TASK gives interstitial oxygen close to the interface of m-HfO<sub>2</sub>(001) with amorphous SiO<sub>2</sub> (2.2 Å into the monoclinic HfO2 from interface 1, bonded to 2 Hf + 1 O at charge +2, bonded to 2 Hf + 1 Si at charge -2) (remark: one site in one model; not converged with the cell's size; its depth differs with its charge; the same calculation in HSE06 missed its lab check) a transition level above valence band of monoclinic HfO2 (+2/+1) of 0.75 eV.

transition-state theory on r2SCAN+rVV10 predicts that the reaction Ge-O-H* + Ti(OMe)4 → Ge-O-Ti(OMe)3* + MeOH (next cycle's ligand exchange; following O-H* + GeCl4 → O-GeCl3* + HCl and then O-GeCl3* + H2O → O-GeCl2(OH)* + HCl and then O-GeCl2(OH)* + H2O → O-GeCl(OH)2* + HCl and then O-GeCl(OH)2* + H2O → O-Ge(OH)3* + HCl; the grafted Ge is bonded to one O of the surface) on α-cristobalite SiO<sub>2</sub>(101) with a single-silanol density of 4.9 nm⁻² (1.63 nm² cell) (remark: this method missed its lab check on barriers; the products lie above the transition state) has a log10 of the rate constant of crossing the barrier in s⁻¹ (from the adsorbed state, 100 °C) of 5.5, a log10 of the rate constant of crossing the barrier in s⁻¹ (from the adsorbed state, 200 °C) of 6.9, a log10 of the rate constant of crossing the barrier in s⁻¹ (from the adsorbed state, 300 °C) of 7.8 and a log10 of the rate constant of crossing the barrier in s⁻¹ (from the adsorbed state, 400 °C) of 8.4.

harmonic transition-state theory on optB88-vdW//rev-vdW-DF2 predicts that the SiHI<sub>2</sub>–H bond-breaking step SiH<sub>2</sub>I<sub>2</sub>* → SiHI<sub>2</sub>* + H* on Si-terminated TaSi<sub>2</sub>(10-12) with 3.9 N(CH<sub>3</sub>)<sub>2</sub> nm⁻² preadsorbed (1.53 nm² cell) (remark: the same calculation in rev-vdW-DF2 missed its lab check on clean surfaces' barriers; an adsorbed state may be short-lived; it may split as it lands; the layer rearranges into a higher form than its reference, and a lower one may exist; the barrier may be far too high, as the top wasn't joined to the reactant; no saddle, as the path falls straight to the products) has a log10 of the forward rate constant in s⁻¹ (200 °C) of 4.7, a log10 of the forward rate constant in s⁻¹ (300 °C) of 6.0 and a log10 of the forward rate constant in s⁻¹ (400 °C) of 6.9.

optB88-vdW//rev-vdW-DF2 predicts that F transfer to the surface (TaF<sub>5</sub>* → TaF<sub>4</sub>* + F*) on the Al-terminated Al<sub>3</sub>Ta(110) slab with a preadsorbed I layer of 2.9 atoms nm⁻² (1.4 nm² cell) (remark: this method puts whole depositions too far uphill; an adsorbed state may be short-lived) has a reaction energy (each species adsorbed separately) of -0.12 eV.

r2SCAN on HSE06 geometries predicts that Si on C's site next to vanadium (V, which isn't a vacancy) on Si's site in 4H-SiC [P63mc] (4H polytype, charge 0, spin 1/2, on the quasi-cubic site of C and the quasi-cubic site of Si, about C1 symmetry, nucleus: V with 4 C at 1.90 to 2.40 Å and 2 Si at 2.28 to 2.61 Å, part of the defect and with the most spin) (remark: not checked against measurements) has a quadrupole coupling eQVzz/h of ⁵¹V of 3.46 MHz.

a mean-field microkinetic model on rev-vdW-DF2 (worse than guessing on published processes) gives the Ni2Al3 film grown by thermal ALD from successive Ni(CO)4, AlCl3 and H2 exposures, in that order, on Al-terminated Ni2Al3(10-11) (doses: 10 Pa for 2 s then 100 Pa for 10 s then 100 Pa for 10 s, with 5 s purges) (remark: this model missed its lab check; growth from the precursor alone may be false; the model has no sink for the precursor's carbon, so any that stays limits growth; unlimited, CVD-like growth from an endless supply of gas, off the film's composition, with solid C favoured; not yet steady) a net Al growth per cycle (200 °C) of 0.00 atoms/nm² and a net Ni growth per cycle (200 °C) of 280 atoms/nm².

r2SCAN gives C on O's site next to W on In's site in bixbyite In2O3 [Ia-3] (charge +3, on the In site with 6 O at 2.13 to 2.23 Å, atom: C with 1 O at 1.53 Å, 1 W at 1.90 Å and 2 In at 2.39 to 2.42 Å, part of the defect) a Bader charge of C (ground state) of -0.58 e.

r2SCAN predicts that Sb-doped 4H-SiC (P6₃mc, 0.781% of C sites substituted, 3.8×10²⁰ cm⁻³) (periodic array of neutral dopants, site beside 4 Si (hexagonal), at the undoped r2SCAN lattice, site symmetry 3m, no spin-orbit coupling) (remark: not checked against measurements; another form is close in energy, and other methods may prefer it) has a shift of the conduction band edge on doping (aligned at the host's cores) of -0.063 eV, a spectral weight kept by the conduction band edge of 88 % and a share of the conduction band edge on Sb of 2.0 %.

PBEsol on HSE06 geometries predicts that a pair made of a Ca dopant on a Ga site and a P dopant on a N site (Ca<sub>Ga</sub>–P<sub>N</sub>) in wurtzite gallium mononitride [P6<sub>3</sub>mc] (charge 0, spin 1/2, about C3v symmetry, nucleus: Ca with 4 N at 2.18 to 2.58 Å and 1 P at 2.61 Å, part of the defect, 2.61 Å from the atom with the most spin) has a quadrupole coupling eQVzz/h of ⁴³Ca of -6.60 MHz and a net spin on the atom (in its Voronoi cell) of 0.075 electrons.

r2SCAN-D4/SMD//B3LYP-D4 gives the aqueous cleavage of the Si-O bond of SiF3-OB(OH)2 (a cluster model of borosilicate glass) by acid hydrolysis with H3O⁺ (3 further explicit waters, etchant at 1 mol/L, associative path) (remark: this method missed its lab check; probably too high, as the hydronium must stay beside the bond) a Gibbs energy of the fourth transition state relative to the separated reactants (Si-O breaks, 25 °C) of 54.5 kJ/mol.

optB88-vdW//rev-vdW-DF2 predicts that I* on Pt(111) (remark: the same calculation in rev-vdW-DF2 missed its lab check) has an adsorption energy (negative if bound) of -2.88 eV and a formation energy (against HI(g) and H2(g)) of -1.80 eV.

DD-PBE0 on HSE06 geometries predicts that a pair made of a La dopant on a Zr site and a N dopant on an O site (La<sub>Zr</sub>–N<sub>O</sub>) in hafnium zirconate (HfZrO<sub>4</sub>) [Pc] (polar orthorhombic phase, Hf and Zr in alternate (001) planes, charge +1, spin 1/2, on the O site with 2 Hf and 2 Zr at a mean 2.19 Å, about C1 symmetry, nucleus: Zr with 6 O at 1.97 to 2.25 Å and 1 N at 2.17 Å, 2.17 Å from the atom with the most spin) (remark: the isotropic part lacks core polarization) has an axial ⁹¹Zr hyperfine coupling b (A∥ = a + 2b) of 0.36 MHz.

r2SCAN gives W diffusion along the Σ5 twist grain boundary on the (001) plane of fcc Rh (remark: this method missed its lab check) a migration barrier of the pair of substitutional W and a vacancy on Rh sites (along [310]) of 1.04 eV, a migration barrier of the pair of substitutional W and a vacancy on Rh sites (along [-130]) of 1.00 eV, a migration barrier of the W interstitial or interstitialcy (along [310]) of 1.00 eV and a migration barrier of the W interstitial or interstitialcy (along [-130]) of 1.02 eV.

LAK on r2SCAN geometries gives anatase-phase TiO<sub>2</sub> (space group I41/amd) with 3.12% of the Ti atoms replaced by Sn (9.1×10²⁰ cm⁻³) (periodic array of neutral dopants, at the undoped r2SCAN lattice, no spin-orbit coupling) (remark: not checked against measurements) a shift of the valence band edge on doping (aligned at the host's cores) of -0.010 eV, a spectral weight kept by the valence band edge of 99 %, a share of the valence band edge on Sn of 0.1 %, a shift of the conduction band edge on doping (aligned at the host's cores) of 0.041 eV, a spectral weight kept by the conduction band edge of 92 % and a share of the conduction band edge on Sn of 0.0 %.

LAK on r2SCAN geometries predicts that a Zn atom (bonded to 4 O; 3.30 Å from the defect) at interstitial H (charge -1; as a hydroxyl; nearest metals Zn at 2.4 Å, Zn at 2.9 Å, In at 2.9 Å, Zn at 2.9 Å and In at 3.0 Å) in amorphous indium zinc oxide with an atomic In:Zn ratio of 1:3 (remark: such values missed their lab check; a learned potential made the glass; it may ionize in a larger cell; metals trap two of the electrons, and in HSE06 such forms are almost never as stable as charge +1; includes a lasting rearrangement of the glass) has a quadrupole coupling C_Q of ⁶⁷Zn of 37.4 MHz.

PBEsol on rescaled r2SCAN geometries predicts that a free-standing (110) slab, 0.63 nm thick, of cubic platinum dialuminide (PtAl<sub>2</sub>) [Fm-3m] (3 atomic layers, 300 K, current along [1-10]) (remark: not checked against measurements) has a ballistic conductance per width of 5.89 G₀/nm, a ballistic conductance per cross-sectional area of 0.729 ×10¹⁵ S/m², a ratio to the bulk's ballistic conductance per area of 0.820 and a ratio to the bulk's conductivity (at the same constant relaxation time) of 0.595.

HSE06 on r2SCAN geometries gives an In atom (bonded to 5 O; 2.95 Å from the defect) at interstitial H (charge -1; as H on metal; nearest metals In at 1.8 Å, Ga at 2.3 Å, Ga at 2.5 Å, In at 3.0 Å and In at 3.1 Å) in amorphous indium gallium oxide with an atomic In:Ga ratio of 1:2 (remark: such values missed their lab check, which had only other elements; a learned potential made the glass; usually not the lowest form at this charge; the sign means little, as η is near 1) a quadrupole coupling C_Q of ¹¹⁵In of 324 MHz.

r2SCAN + Landauer transport predicts that Ag substituting for Al at the Σ3 (111)[1-10] symmetric tilt grain boundary in CsCl-type RuAl (6.49 solute atoms per nm²) (remark: this method missed its lab check on pure metals' clean boundaries; may not be converged) has a specific resistance added to the clean boundary's of -0.67 fΩ m², a specific resistance of 0.838 fΩ m², a mean electron reflection probability of 53.8 % and a Landauer conductance per area of 0.6416 ×10¹⁵ S/m².

HSE06 predicts that an O vacancy with added H and OH near the interface of SiO2 on Si(001) (model 3) (0.3 Å into the Si from interface 1) (remark: one site in one model; a lower structure may be missing; not checked against measurements) has a binding energy (positive if bound) relative to a free H atom and a free OH radical (charge 0 before and after) of 6.40 eV, a binding energy (positive if bound) relative to a free H atom and a free OH radical (Fermi level at the VBM of Si) of 6.40 eV, a binding energy (positive if bound) relative to a free H atom and a free OH radical (Fermi level at mid-gap of Si) of 6.40 eV and a binding energy (positive if bound) relative to a free H atom and a free OH radical (Fermi level at the CBM of Si) of 6.40 eV.

r2SCAN ΔSCF on r2SCAN+rVV10 geometries gives a Mo atom (bonded to 2 O and 2 Cl, and to 2 O of the surface) of intact adsorbed MoO2Cl2 on bare β-Ga2O3(010) (coverage 0.73 per nm²) (remark: not checked against measurements; the surface is metastable, as it has a lower form; at best metastable, as a reacted form is lower; less sure, as electrons probably drifted into a level that the hole pulls down; less sure for a transition metal in a compound) a core-level Mo 3d5/2 binding-energy shift (relative to Mo bonded to 2 O and 2 Cl in gaseous MoO2Cl2) of -1.34 eV and a final-state (screening) part of the Mo 3d5/2 shift (relative to Mo bonded to 2 O and 2 Cl in gaseous MoO2Cl2) of -2.03 eV.

r2SCAN+rVV10 + harmonic transition-state theory on rescaled r2SCAN geometries and vibrations gives migration of the B interstitial in hexagonal zirconium (Zr) [P6<sub>3</sub>/mmc] (in the slowest direction, along [001]) (remark: the same calculation in r2SCAN missed its lab check on diffusivities) a log10 of the diffusivity in m²/s (100 °C) of -27.8, a log10 of the diffusivity in m²/s (400 °C) of -18.0, a log10 of the diffusivity in m²/s (800 °C) of -13.5, an activation energy of diffusion (Arrhenius slope at 400 °C) of 1.63 eV and a log10 of the diffusion prefactor D0 in m²/s (400 °C) of -5.8.

r2SCAN+rVV10 gives one He atom in SnO<sub>2</sub> glass (at one cell's bottleneck, in a ring of 5 Sn and 5 O atoms, centred 1.44 Å from the nearest atom of the undisturbed glass, closest contact He to O 1.98 Å, at the transition state) (remark: a learned potential made the glass) a harmonic wavenumber of the guest with the glass held still (highest mode) of 760 cm-1 and a harmonic wavenumber of the guest with the glass held still (2nd highest mode) of 510 cm-1.

r2SCAN predicts that the (2 1 0) facet of cubic common salt (NaCl) [Fm-3m] (16.3 Å slab, with a stepped cut in a cell of 5.60 × 12.52 Å) (remark: may be a surface state) has a depth of the highest filled level below the vacuum level of 7.00 eV.

TASK gives interstitial Ga near the interface of amorphous Al2O3 on amorphous InGa3Zn2O8 (5.2 Å into the amorphous Al2O3 from interface 2, bonded to 4 O at charge +3, bonded to 1 O at charge +1) (remark: one site in one model; the same calculation in HSE06 missed its lab check) an effective correlation energy U (charge +2) of -0.15 eV.

rev-vdW-DF2 predicts that SiH2Cl adsorbed on Si-terminated MnP-type RhSi(011) (axes b < a < c) precovered with 8.8 Cl per nm² (1.58 nm² cell) (remark: the layer rearranges into a higher form than its reference, and a lower one may exist; an adsorbed state may be short-lived) has a net Bader charge on the adsorbate of 0.20 e, a work function change on adsorption of -0.28 eV and a highest harmonic wavenumber of the adsorbate of 2245 cm-1.

LC-ωPBE-D3(BJ)/SMD//B3LYP-D4 gives Y–O bond cleavage in YCl<sub>2</sub>(H<sub>2</sub>O)-OY(OH)<sub>2</sub>(H<sub>2</sub>O) (a cluster model of Y<sub>2</sub>O<sub>3</sub>) by H<sub>2</sub>O<sub>2</sub> in aqueous solution with the reagent's O–O bond left intact (3 further explicit waters, etchant at 1 mol/L, a path on which the metal first binds the new group) (remark: this method missed its lab check; the change with temperature is unreliable; the metal has fewer neighbors than in many solids, so may react far more easily than its film; the metal may hold too few waters; ωB97M-V's barriers on metals are below measured ones; forms with a further bridge, which can be much lower, were left out) a log10 of the Eyring rate per bond in s⁻¹ (80 °C, 1 mol/L of etchant) of 6.2.

HSE06 predicts that a pair made of a Sc dopant on a Hf site and an O vacancy (Sc<sub>Hf</sub>–V<sub>O</sub>) in o-hafnium(IV) oxide [Pca2<sub>1</sub>] (in its lowest form at each charge) (remark: its two charges lie on unlike sites or axes; not checked against measurements) has a transition level above valence band (0/-1) of 4.33 eV, a pressure coefficient of the transition level's height above the valence band (0/-1) of -5 meV/GPa and a pressure coefficient of the transition level's depth below the conduction band (0/-1) of 14 meV/GPa.

B3LYP-D4/C-PCM gives the first intermediate in the aqueous cleavage of the Si-C bond of Si(OH)3-CH3 (a cluster model of a low-k organosilicate) by acid hydrolysis with H3O⁺ (1 further explicit water, etchant at 1 mol/L, dissociative path; at this point: with the bond broken and nothing in its place) a Si-C distance (bond to the leaving group) of 2.689 Å.

r2SCAN gives Ag on Zn's site next to Si on Zn's site in wurtzite ZnO [P63mc] (charge +1, C1 symmetry, local vibrational mode: the 2nd highest of 5) (remark: its lab check passed, but had no case like this) a harmonic wavenumber of 826 cm-1 and a harmonic wavenumber (³⁰Si in place of ²⁸Si at the defect's Si) of 814 cm-1.

r2SCAN gives a Co dopant on a Ti site (Co<sub>Ti</sub>) in anatase (titanium(IV) oxide) (net spin 4 μB at charge -1 and 3 μB at charge -2) (remark: a real capture probably passes through an excited state; such barriers missed their lab check, and real ones can be far lower) a Marcus capture barrier (electron capture at charge -1) of 0.00 eV.

RPBE predicts that near-interface V_O, SiO<sub>2</sub> on Si-strained Si<sub>0.75</sub>Ge<sub>0.25</sub>(001) (5.7 Å into the amorphous SiO2 from interface 1, total charge 0, reaction: Si-Si + a free H atom → Si• + H-Si, or a bridge of H) (remark: one path at one site in one model; not checked against measurements) has an energy of the transition state relative to the neutral site alone and a free H atom of 0.15 eV and an energy of the final state relative to the neutral site alone and a free H atom of -0.98 eV.

r2SCAN+rVV10 predicts that a shorted FeCAP made of (001)-oriented Pca21 Hf<sub>0.5</sub>Zr<sub>0.5</sub>O<sub>2</sub> and (111)-oriented, tantalum-terminated TaN electrodes (8 cation planes thick, ordered alloy, rock-salt TaN strained to fit the film, abrupt single-domain model, polarization counted from cubic fluorite, with 1/2 O added for each outermost cation at its top interface, polarized toward the top interface) (remark: not checked against measurements; an electrode reconstructed) has an out-of-plane zero-field polarization of the structure in the film's middle (counted from cubic fluorite) of 55.0 μC/cm², an electric displacement field in the film's middle of 55.2 μC/cm² and an out-of-plane strain in the film's middle (relative to the bulk at the same in-plane lattice) of 0.0 %.